Relaxed structures from a DFT study of B substituting for Si at the coincidence interface of Si-terminated CoSi2(111) with Ti(0001)

They can include metastable forms and reference structures, such as a clean host or a free molecule. Learned potentials proposed many of the starting structures, and made any amorphous part.

A slab (BCo35Si69Ti48, net moment 16.5 μB), relaxed in r2SCAN with the first 33 atoms held:
153
Lattice="9.3964 3.255 0 -7.5171 6.51 0 0 0 35.7" pbc="T T F"
Ti -2.58 3.977 13.349
Ti -0.26 5.552 13.349
Ti -2.784 6.773 13.349
Ti 3.94 2.814 13.506
Ti 2.346 4.963 13.506
Ti 5.004 5.27 13.506
Ti 0.183 2.941 13.698
Ti -5.062 4.899 13.698
Ti -0.744 8.462 13.698
Ti 1.878 1.007 14.305
Ti 7.6 4.387 14.305
Ti 1.812 7.653 14.305
Si -1.721 3.299 15.64
Si 1.962 3.299 15.58
Si 5.573 3.314 15.58
Si -3.801 6.369 15.64
Si 3.755 6.434 15.58
Si -0.102 6.635 15.64
Si 0.005 0.009 15.672
Co 3.778 2.088 16.165
Co -1.875 5.434 16.181
Co 1.797 5.467 16.165
Co 5.714 5.493 16.165
Co 0.105 2.149 16.272
Co -5.709 5.362 16.272
Co -0.02 8.791 16.272
Si 3.763 4.349 17.016
Si 1.924 1.046 17.115
Si -3.763 4.343 17.086
Si 0.015 4.344 17.086
Si 7.544 4.408 17.115
Si -1.876 7.615 17.086
Si 1.822 7.593 17.115
Ti 4.742 1.663 6.499
Ti 3.759 4.34 6.507
Ti 0.946 4.827 6.499
Ti -1.882 5.426 6.534
Ti 5.583 6.534 6.501
Ti 1.875 2.101 6.63
Ti -0.959 2.657 6.592
Ti 6.64 3.833 6.627
Ti -4.744 6.014 6.592
Ti 2.759 7.091 6.625
Ti 0.058 7.611 6.586
Ti -0.002 0.004 6.834
Ti -2.212 3.779 8.728
Ti 2.527 5.451 8.75
Ti -0.288 5.965 8.724
Ti -3.145 6.538 8.726
Ti 6.26 2.168 8.759
Ti 3.412 2.72 8.752
Ti 0.625 3.262 8.764
Ti -5.01 4.341 8.764
Ti 5.335 4.853 8.752
Ti 1.546 0.581 9.032
Ti 8.119 4.309 9.03
Ti 1.603 8.134 9.021
Ti 4.791 1.743 11.081
Ti 3.76 4.348 11.1
Ti 0.989 4.759 11.082
Ti -1.877 5.433 11.13
Ti 5.5 6.542 11.083
Ti -0.972 2.743 11.266
Ti -4.658 5.995 11.267
Ti -0.001 7.561 11.265
Ti 1.918 2.112 11.479
Ti 6.618 3.872 11.48
Ti 2.743 7.064 11.48
Ti 0.003 0.011 12.13
Si 3.765 2.166 18.546
Si -1.87 5.431 18.543
Si 1.869 5.439 18.548
Si 5.651 5.441 18.546
Si 0.028 2.182 18.594
Si -5.637 5.412 18.592
Si -0.005 8.713 18.588
Co -3.739 4.34 19.348
Co 3.755 4.345 19.281
Co 0.001 4.355 19.349
Co -1.876 7.6 19.34
Co 1.901 1.086 19.365
Co 7.52 4.371 19.366
Co 1.87 7.6 19.366
Si 1.883 3.265 20.13
Si 5.632 3.268 20.097
Si -3.741 6.507 20.105
Si -0.005 6.517 20.115
Si 3.763 6.51 20.093
Si 0.003 0.014 20.153
Si -1.867 3.272 20.154
Si 3.746 4.337 21.617
Si 0.014 4.353 21.646
Si -1.873 7.611 21.641
Si 1.879 1.089 21.658
Si -3.722 4.329 21.651
Si 7.525 4.353 21.657
Si 1.885 7.635 21.664
Co 1.862 3.245 22.447
Co 5.642 3.274 22.392
Co -3.754 6.51 22.39
Co 0.013 6.532 22.406
Co 3.769 6.515 22.376
Co -0.006 0.045 22.488
Co -1.826 3.241 22.48
Si 3.773 2.172 23.148
Si -5.63 5.424 23.148
Si -1.864 5.438 23.132
Si 1.895 5.441 23.143
Si 5.64 5.435 23.155
Si -0.011 8.697 23.197
Si 0.018 2.173 23.319
Si 1.888 3.238 24.727
Si 5.631 3.293 24.686
Si -3.734 6.498 24.667
Si 0.019 6.534 24.688
Si 3.775 6.534 24.677
Si -1.829 3.208 24.766
Si 9.331 3.29 24.79
Co 3.786 2.166 25.45
Co -5.661 5.449 25.444
Co -1.844 5.4 25.421
Co 1.925 5.433 25.443
Co 5.65 5.472 25.458
Co -0.063 8.678 25.521
Co 0.014 2.166 25.917
Si 1.947 1.061 26.137
Si 0.061 4.407 26.103
Si -3.776 4.416 26.186
Si 3.801 4.351 26.223
Si -1.922 7.519 26.245
Si 1.853 7.593 26.207
Si 7.44 4.314 26.349
Si 3.705 2.147 27.705
Si -1.724 5.159 27.683
Si 1.941 5.356 27.745
Si -5.814 5.502 27.739
Si 5.561 5.682 27.705
Si -0.232 8.502 27.828
B -0.608 1.863 27.966
Co 1.412 1.386 28.309
Co 0.114 3.801 28.256
Co -3.76 4.629 28.51
Co 1.764 7.54 28.482
Co 7.031 4.21 28.6
Co 3.992 4.335 28.565
Co -2.148 7.179 28.577
Si 9.098 3.248 29.055
Si -0.02 6.247 29.122
Si 3.743 6.605 29.149
Si -1.944 3.161 29.164
Si 2.106 3.348 29.202
Si -4.293 6.749 29.197
Si 5.468 2.77 29.374

A slab (Co35Si70Ti48, net moment 16.5 μB), relaxed in r2SCAN with the first 33 atoms held:
153
Lattice="9.3964 3.255 0 -7.5171 6.51 0 0 0 35.7" pbc="T T F"
Ti -2.58 3.977 13.349
Ti -0.26 5.552 13.349
Ti -2.784 6.773 13.349
Ti 3.94 2.814 13.506
Ti 2.346 4.963 13.506
Ti 5.004 5.27 13.506
Ti 0.183 2.941 13.698
Ti -5.062 4.899 13.698
Ti -0.744 8.462 13.698
Ti 1.878 1.007 14.305
Ti 7.6 4.387 14.305
Ti 1.812 7.653 14.305
Si -1.721 3.299 15.64
Si 1.962 3.299 15.58
Si 5.573 3.314 15.58
Si -3.801 6.369 15.64
Si 3.755 6.434 15.58
Si -0.102 6.635 15.64
Si 0.005 0.009 15.672
Co 3.778 2.088 16.165
Co -1.875 5.434 16.181
Co 1.797 5.467 16.165
Co 5.714 5.493 16.165
Co 0.105 2.149 16.272
Co -5.709 5.362 16.272
Co -0.02 8.791 16.272
Si 3.763 4.349 17.016
Si 1.924 1.046 17.115
Si -3.763 4.343 17.086
Si 0.015 4.344 17.086
Si 7.544 4.408 17.115
Si -1.876 7.615 17.086
Si 1.822 7.593 17.115
Ti 4.746 1.683 6.5
Ti -3.812 3.301 6.5
Ti 3.757 4.362 6.501
Ti 0.949 4.85 6.496
Ti -1.878 5.449 6.538
Ti 1.876 2.119 6.628
Ti -0.959 2.678 6.585
Ti 6.639 3.851 6.626
Ti -4.739 6.035 6.594
Ti 2.762 7.114 6.632
Ti 0.064 7.633 6.589
Ti 0.002 0.022 6.835
Ti 3.413 2.743 8.747
Ti -2.21 3.797 8.726
Ti 5.332 4.872 8.747
Ti -0.282 5.987 8.725
Ti -3.142 6.559 8.731
Ti 6.263 2.189 8.762
Ti 0.624 3.283 8.757
Ti -5.006 4.362 8.768
Ti 2.528 5.471 8.751
Ti 1.548 0.601 9.034
Ti 8.119 4.333 9.021
Ti 1.607 8.157 9.032
Ti 4.795 1.753 11.082
Ti 3.762 4.354 11.098
Ti 0.992 4.765 11.079
Ti -1.873 5.44 11.131
Ti 5.504 6.548 11.082
Ti -0.967 2.751 11.265
Ti -4.657 6.001 11.269
Ti 0.001 7.567 11.266
Ti 1.922 2.119 11.48
Ti 6.626 3.879 11.481
Ti 2.748 7.066 11.48
Ti 0.006 0.013 12.129
Si 3.77 2.167 18.549
Si -1.871 5.433 18.547
Si 1.873 5.434 18.544
Si 5.65 5.446 18.545
Si 0.029 2.178 18.591
Si -5.643 5.412 18.59
Si -0.008 8.708 18.59
Co -3.748 4.349 19.347
Co 3.764 4.35 19.282
Co 0.006 4.351 19.347
Co 1.905 1.084 19.365
Co 7.516 4.369 19.36
Co -1.875 7.599 19.352
Co 1.867 7.587 19.361
Si 0.004 0.006 20.119
Si -1.873 3.276 20.119
Si 1.892 3.265 20.113
Si 5.634 3.267 20.113
Si -3.741 6.51 20.131
Si -0.006 6.511 20.13
Si 3.764 6.512 20.111
Si 3.765 4.35 21.621
Si 1.889 1.087 21.665
Si -3.752 4.348 21.651
Si 0.015 4.349 21.651
Si 7.522 4.347 21.657
Si -1.872 7.604 21.659
Si 1.883 7.601 21.657
Co -1.867 3.263 22.409
Co 1.894 3.26 22.414
Co 5.638 3.266 22.415
Co -3.75 6.514 22.431
Co 0.014 6.517 22.427
Co 3.762 6.52 22.411
Co 1.879 9.764 22.417
Si 0.009 2.17 23.163
Si 3.767 2.175 23.192
Si -5.635 5.435 23.189
Si -1.866 5.429 23.169
Si 1.895 5.425 23.186
Si 5.642 5.437 23.161
Si -0.003 8.683 23.189
Si 1.88 3.232 24.713
Si -1.87 3.261 24.693
Si 5.624 3.283 24.713
Si -3.722 6.52 24.723
Si 0.048 6.491 24.725
Si 3.766 6.559 24.716
Si 1.848 9.746 24.718
Co -0.039 2.139 25.463
Co 3.767 2.175 25.517
Co -1.817 5.404 25.469
Co 1.939 5.408 25.501
Co -5.64 5.481 25.503
Co 5.641 5.491 25.462
Co -0.037 8.65 25.503
Si 0.083 4.295 26.231
Si 7.447 4.303 26.231
Si -3.748 4.433 26.233
Si 1.851 1.132 26.285
Si 3.825 4.354 26.285
Si -1.892 7.544 26.289
Si 1.886 7.598 26.251
Si -0.255 2.061 27.725
Si -1.643 5.256 27.728
Si 5.681 5.712 27.725
Si 3.766 2.173 27.796
Si 2.027 5.406 27.813
Si -5.681 5.559 27.815
Si -0.082 8.573 27.815
Co 1.887 7.597 28.517
Co 1.682 1.346 28.605
Co 0.218 4.109 28.55
Co 7.218 4.278 28.551
Co 4.094 4.392 28.604
Co -3.653 4.641 28.554
Co -1.993 7.291 28.607
Si 9.25 3.262 29.188
Si 0.081 6.378 29.188
Si 3.847 6.645 29.188
Si -1.872 3.258 29.268
Si 5.62 2.882 29.354
Si 2.227 3.423 29.351
Si -4.064 6.723 29.353

A slab (BCo35Si69Ti48, net moment 16.5 μB), relaxed in r2SCAN with the first 33 atoms held:
153
Lattice="9.3964 3.255 0 -7.5171 6.51 0 0 0 35.7" pbc="T T F"
Ti -2.58 3.977 13.349
Ti -0.26 5.552 13.349
Ti -2.784 6.773 13.349
Ti 3.94 2.814 13.506
Ti 2.346 4.963 13.506
Ti 5.004 5.27 13.506
Ti 0.183 2.941 13.698
Ti -5.062 4.899 13.698
Ti -0.744 8.462 13.698
Ti 1.878 1.007 14.305
Ti 7.6 4.387 14.305
Ti 1.812 7.653 14.305
Si -1.721 3.299 15.64
Si 1.962 3.299 15.58
Si 5.573 3.314 15.58
Si -3.801 6.369 15.64
Si 3.755 6.434 15.58
Si -0.102 6.635 15.64
Si 0.005 0.009 15.672
Co 3.778 2.088 16.165
Co -1.875 5.434 16.181
Co 1.797 5.467 16.165
Co 5.714 5.493 16.165
Co 0.105 2.149 16.272
Co -5.709 5.362 16.272
Co -0.02 8.791 16.272
Si 3.763 4.349 17.016
Si 1.924 1.046 17.115
Si -3.763 4.343 17.086
Si 0.015 4.344 17.086
Si 7.544 4.408 17.115
Si -1.876 7.615 17.086
Si 1.822 7.593 17.115
Ti 4.754 1.659 6.498
Ti 3.771 4.337 6.507
Ti 0.958 4.823 6.5
Ti -1.872 5.422 6.534
Ti 5.595 6.53 6.501
Ti 1.887 2.097 6.63
Ti -0.947 2.652 6.594
Ti 6.652 3.829 6.63
Ti -4.733 6.01 6.59
Ti 2.771 7.087 6.622
Ti 0.069 7.606 6.586
Ti -7.507 6.51 6.835
Ti -2.201 3.774 8.729
Ti 2.537 5.447 8.748
Ti -0.278 5.96 8.725
Ti -3.136 6.534 8.725
Ti 3.422 2.716 8.751
Ti 0.635 3.257 8.765
Ti -5.001 4.337 8.761
Ti 5.345 4.849 8.753
Ti -1.248 8.673 8.76
Ti 1.556 0.577 9.031
Ti 8.13 4.304 9.034
Ti 1.612 8.128 9.019
Ti 4.799 1.742 11.082
Ti 3.766 4.346 11.1
Ti 0.994 4.757 11.082
Ti -1.872 5.432 11.13
Ti 5.505 6.54 11.082
Ti -0.966 2.743 11.266
Ti -4.652 5.992 11.266
Ti 0.007 7.561 11.267
Ti 1.925 2.11 11.479
Ti 6.623 3.872 11.483
Ti 2.75 7.061 11.478
Ti 0.007 0.009 12.128
Si 3.769 2.165 18.542
Si -1.871 5.44 18.546
Si 1.874 5.433 18.541
Si 5.657 5.44 18.545
Si 0.03 2.182 18.588
Si -5.649 5.411 18.591
Si -0.008 8.708 18.588
Co -3.748 4.348 19.341
Co 3.77 4.344 19.279
Co 0.005 4.36 19.348
Co 1.901 1.085 19.363
Co 7.527 4.366 19.369
Co -1.877 7.608 19.356
Co 1.86 7.583 19.369
Si -1.872 3.277 20.112
Si 1.892 3.267 20.099
Si 5.646 3.272 20.13
Si -7.51 6.508 20.137
Si -3.742 6.511 20.114
Si 3.763 6.509 20.094
Si -0.015 6.516 20.151
Si -3.75 4.345 21.638
Si 0.005 4.351 21.645
Si 3.771 4.352 21.607
Si 1.893 1.084 21.651
Si 7.551 4.34 21.664
Si -1.876 7.631 21.659
Si 1.859 7.587 21.664
Co -1.861 3.26 22.409
Co 1.894 3.263 22.396
Co -3.75 6.52 22.412
Co 3.756 6.507 22.392
Co 5.654 3.3 22.452
Co -7.487 6.489 22.458
Co -0.03 6.513 22.471
Si 0.035 2.162 23.146
Si 3.771 2.204 23.144
Si 1.862 5.418 23.142
Si -5.609 5.411 23.191
Si -1.896 5.418 23.198
Si 5.645 5.461 23.188
Si 0.003 8.692 23.172
Si -1.762 3.177 24.662
Si 1.886 3.262 24.714
Si 3.64 6.463 24.651
Si -3.733 6.653 24.663
Si 5.669 3.405 24.76
Si -7.4 6.422 24.764
Si -0.132 6.467 24.771
Co 0.056 2.09 25.453
Co 3.817 2.263 25.452
Co 1.788 5.433 25.451
Co 0.004 8.688 25.482
Co -5.241 5.22 25.554
Co -2.253 5.194 25.56
Co 5.63 5.878 25.554
Si 1.959 1.04 26.243
Si -0.072 4.309 26.244
Si 3.775 4.436 26.241
Si 7.491 4.395 26.248
Si 1.943 7.605 26.247
Si -1.898 7.548 26.251
B -3.753 4.346 26.827
Si 0.018 2.162 27.766
Si 3.77 2.195 27.765
Si -5.541 5.382 27.82
Si -1.963 5.376 27.825
Si 1.868 5.429 27.765
Si 5.64 5.534 27.82
Si 0.005 8.688 27.794
Co 1.908 1.073 28.513
Co -0.018 4.336 28.513
Co 3.768 4.373 28.511
Co 7.509 4.364 28.511
Co -1.88 7.581 28.512
Co 1.905 7.607 28.509
Co -3.756 4.344 28.832
Si 0.006 0.017 29.159
Si 1.885 3.262 29.16
Si 5.634 3.26 29.157
Si 0.012 6.511 29.159
Si -1.835 3.233 29.311
Si 3.714 6.498 29.311
Si -3.744 6.564 29.313

A slab (BCo35Si69Ti48, net moment 5.2 μB), relaxed in r2SCAN with the first 33 atoms held:
153
Lattice="9.3964 3.255 0 -7.5171 6.51 0 0 0 35.7" pbc="T T F"
Ti -2.58 3.977 13.349
Ti -0.26 5.552 13.349
Ti -2.784 6.773 13.349
Ti 3.94 2.814 13.506
Ti 2.346 4.963 13.506
Ti 5.004 5.27 13.506
Ti 0.183 2.941 13.698
Ti -5.062 4.899 13.698
Ti -0.744 8.462 13.698
Ti 1.878 1.007 14.305
Ti 7.6 4.387 14.305
Ti 1.812 7.653 14.305
Si -1.721 3.299 15.64
Si 1.962 3.299 15.58
Si 5.573 3.314 15.58
Si -3.801 6.369 15.64
Si 3.755 6.434 15.58
Si -0.102 6.635 15.64
Si 0.005 0.009 15.672
Co 3.778 2.088 16.165
Co -1.875 5.434 16.181
Co 1.797 5.467 16.165
Co 5.714 5.493 16.165
Co 0.105 2.149 16.272
Co -5.709 5.362 16.272
Co -0.02 8.791 16.272
Si 3.763 4.349 17.016
Si 1.924 1.046 17.115
Si -3.763 4.343 17.086
Si 0.015 4.344 17.086
Si 7.544 4.408 17.115
Si -1.876 7.615 17.086
Si 1.822 7.593 17.115
Ti -0.223 7.737 5.479
Ti 5.371 4.42 5.811
Ti -2.747 6.468 6.149
Ti 4.268 7.64 6.07
Ti 2.685 5.096 6.269
Ti 3.366 2.329 6.375
B 5.657 2.262 6.416
Ti 0.114 2.474 6.659
Ti -0.102 5.262 6.666
Ti -2.699 3.284 6.753
Ti 7.734 3.407 7.025
Ti -5.995 6.68 7.194
Ti 1.745 7.552 7.338
Ti -1.253 7.302 8.146
Ti 4.936 3.413 8.361
Ti -3.536 5.183 8.448
Ti 4.076 6.136 8.373
Ti 1.966 3.562 8.478
Ti -0.871 3.967 8.786
Ti 3.327 1.258 8.986
Ti 6.901 5.017 9.055
Ti 0.263 1.372 9.335
Ti 1.173 6.138 9.284
Ti 3.173 8.604 9.677
Ti 0.401 9.027 9.654
Ti -3.711 3.48 10.735
Ti 3.865 4.29 10.78
Ti -1.607 5.725 10.821
Ti 5.158 1.876 10.992
Ti 1.054 4.409 11.149
Ti -1.092 2.834 11.29
Ti -4.245 6.145 11.276
Ti 3.064 6.689 11.505
Ti 2.056 1.918 11.599
Ti 6.736 4.039 11.713
Ti 0.584 7.399 11.71
Ti -7.409 6.498 12.245
Si 3.769 2.168 18.546
Si -1.876 5.436 18.544
Si 1.87 5.434 18.545
Si 5.651 5.447 18.546
Si 0.029 2.18 18.591
Si -5.644 5.41 18.59
Si -0.008 8.71 18.59
Co -0.003 4.354 19.348
Co 3.765 4.351 19.279
Co 1.906 1.082 19.362
Co -3.749 4.349 19.352
Co 7.517 4.372 19.366
Co -1.878 7.601 19.352
Co 1.865 7.586 19.366
Si 0.004 0.006 20.12
Si -1.876 3.276 20.136
Si 1.89 3.266 20.103
Si 5.635 3.268 20.113
Si -3.743 6.51 20.134
Si -0.009 6.511 20.133
Si 3.763 6.511 20.116
Si 3.764 4.351 21.616
Si 1.888 1.089 21.659
Si -3.753 4.346 21.66
Si 0.004 4.351 21.653
Si 7.523 4.354 21.664
Si -1.879 7.605 21.659
Si 1.881 7.601 21.663
Co 0.006 0.006 22.419
Co -1.872 3.265 22.437
Co 1.889 3.264 22.392
Co 5.638 3.269 22.414
Co -3.755 6.513 22.436
Co 0 6.52 22.432
Co 3.763 6.513 22.418
Si 0.013 2.178 23.168
Si 3.762 2.18 23.165
Si -5.636 5.426 23.188
Si -1.876 5.432 23.193
Si 1.883 5.427 23.164
Si 5.64 5.433 23.185
Si 0.001 8.691 23.182
Si 0.001 0.001 24.72
Si -1.883 3.261 24.737
Si 1.883 3.261 24.691
Si 5.645 3.262 24.719
Si -3.75 6.51 24.736
Si 0 6.521 24.729
Si 3.763 6.523 24.727
Co 0.007 2.172 25.465
Co 3.764 2.179 25.462
Co -5.636 5.437 25.5
Co -1.867 5.428 25.505
Co 1.879 5.429 25.463
Co 5.634 5.425 25.498
Co 0.002 8.687 25.492
Si 3.75 4.34 26.248
Si 1.888 1.1 26.25
Si -3.756 4.343 26.257
Si 0.014 4.335 26.253
Si 7.522 4.35 26.262
Si -1.881 7.6 26.265
Si 1.886 7.595 26.261
Si -0.01 2.166 27.756
Si 3.773 2.168 27.753
Si -1.837 5.401 27.805
Si 1.88 5.447 27.754
Si 5.595 5.407 27.8
Si -5.633 5.478 27.802
Si 0.002 8.685 27.788
Co 1.886 1.145 28.528
Co -3.757 4.341 28.532
Co 0.051 4.313 28.528
Co 3.709 4.316 28.523
Co 7.508 4.346 28.551
Co -1.874 7.588 28.553
Co 1.888 7.608 28.551
Si -1.897 3.265 29.16
Si 5.645 3.256 29.173
Si 9.394 3.255 29.176
Si -3.75 6.49 29.161
Si 0.001 6.52 29.175
Si 3.775 6.527 29.159

A slab (Co35Si70Ti48, net moment 10.3 μB), relaxed in r2SCAN with the first 33 atoms held:
153
Lattice="9.3964 3.255 0 -7.5171 6.51 0 0 0 35.7" pbc="T T F"
Ti -2.58 3.977 13.349
Ti -0.26 5.552 13.349
Ti -2.784 6.773 13.349
Ti 3.94 2.814 13.506
Ti 2.346 4.963 13.506
Ti 5.004 5.27 13.506
Ti 0.183 2.941 13.698
Ti -5.062 4.899 13.698
Ti -0.744 8.462 13.698
Ti 1.878 1.007 14.305
Ti 7.6 4.387 14.305
Ti 1.812 7.653 14.305
Si -1.721 3.299 15.64
Si 1.962 3.299 15.58
Si 5.573 3.314 15.58
Si -3.801 6.369 15.64
Si 3.755 6.434 15.58
Si -0.102 6.635 15.64
Si 0.005 0.009 15.672
Co 3.778 2.088 16.165
Co -1.875 5.434 16.181
Co 1.797 5.467 16.165
Co 5.714 5.493 16.165
Co 0.105 2.149 16.272
Co -5.709 5.362 16.272
Co -0.02 8.791 16.272
Si 3.763 4.349 17.016
Si 1.924 1.046 17.115
Si -3.763 4.343 17.086
Si 0.015 4.344 17.086
Si 7.544 4.408 17.115
Si -1.876 7.615 17.086
Si 1.822 7.593 17.115
Ti -2.198 3.737 6.436
Ti -0.233 5.845 6.423
Ti -3.034 6.501 6.409
Ti 3.586 2.657 6.453
Ti 5.361 4.922 6.456
Ti 2.488 5.292 6.473
Ti 0.691 3.031 6.6
Ti 4.304 7.634 6.57
Ti -1.062 8.693 6.574
Ti -5.911 6.976 6.835
Ti -1.182 1.037 6.867
Ti 1.597 8.079 6.852
Ti -3.432 4.909 8.628
Ti -1.416 6.994 8.633
Ti 5.153 3.288 8.685
Ti 2.281 3.612 8.723
Ti -0.621 4.194 8.653
Ti 4.003 5.938 8.671
Ti -4.17 7.586 8.748
Ti 6.821 5.48 8.82
Ti 1.27 6.287 8.803
Ti 3.145 8.609 9.136
Ti 0.385 1.527 9.192
Ti 0.382 9.207 9.179
Ti 4.926 1.725 11.026
Ti -1.865 5.418 11.043
Ti 3.774 4.334 11.092
Ti 0.946 4.614 11.063
Ti 5.426 6.662 11.056
Ti -1.106 2.713 11.303
Ti -4.604 6.128 11.301
Ti 0.086 7.419 11.312
Ti 1.997 2.096 11.534
Ti 6.601 3.9 11.508
Ti 2.705 6.99 11.515
Ti 1.873 9.761 12.183
Si 3.769 2.168 18.545
Si -1.874 5.434 18.546
Si 1.871 5.435 18.545
Si 5.65 5.445 18.545
Si 0.029 2.181 18.59
Si -5.643 5.412 18.589
Si -0.009 8.709 18.589
Co 3.763 4.349 19.281
Co 1.906 1.085 19.364
Co -3.748 4.348 19.35
Co 0.003 4.353 19.35
Co 7.517 4.372 19.364
Co -1.878 7.599 19.35
Co 1.866 7.588 19.363
Si 0.005 0.008 20.119
Si -1.873 3.276 20.131
Si 1.891 3.266 20.111
Si 5.636 3.267 20.111
Si -3.742 6.51 20.131
Si -0.007 6.512 20.131
Si 3.763 6.511 20.111
Si 3.764 4.349 21.62
Si 1.886 1.092 21.662
Si -3.753 4.346 21.657
Si 0.007 4.351 21.657
Si 7.522 4.353 21.663
Si -1.878 7.604 21.657
Si 1.88 7.603 21.663
Co 0.004 0.008 22.416
Co -1.871 3.265 22.428
Co 1.89 3.265 22.41
Co 5.638 3.267 22.41
Co -3.756 6.514 22.427
Co 0.001 6.521 22.428
Co 3.762 6.512 22.41
Si 0.01 2.178 23.175
Si 3.763 2.177 23.172
Si -5.637 5.427 23.175
Si -1.876 5.432 23.181
Si 1.883 5.43 23.172
Si 5.64 5.433 23.172
Si 0 8.692 23.175
Si 0.003 0.005 24.72
Si -1.876 3.262 24.729
Si 1.883 3.261 24.718
Si 5.64 3.261 24.718
Si -3.756 6.514 24.728
Si 0.001 6.516 24.729
Si 3.761 6.513 24.718
Co 0.005 2.175 25.477
Co 3.761 2.175 25.474
Co -5.636 5.427 25.477
Co -1.877 5.43 25.483
Co 1.881 5.429 25.475
Co 5.64 5.43 25.475
Co 0.001 8.687 25.477
Si 1.883 1.087 26.262
Si -3.756 4.342 26.265
Si 0.004 4.343 26.265
Si 3.762 4.343 26.259
Si 7.522 4.344 26.263
Si -1.876 7.599 26.265
Si 1.882 7.598 26.263
Si 0.002 2.174 27.779
Si 3.76 2.174 27.778
Si -5.637 5.428 27.779
Si -1.878 5.429 27.783
Si 1.88 5.43 27.778
Si 5.64 5.429 27.778
Si 0.002 8.685 27.779
Co 1.882 1.086 28.55
Co 3.761 4.343 28.546
Co -3.757 4.341 28.552
Co 0.003 4.342 28.552
Co 7.52 4.343 28.55
Co -1.878 7.598 28.552
Co 1.88 7.597 28.551
Si 0.002 0.002 29.205
Si -1.877 3.258 29.206
Si 1.882 3.256 29.203
Si 5.64 3.259 29.203
Si -3.757 6.512 29.206
Si 0.001 6.513 29.206
Si 3.76 6.512 29.204
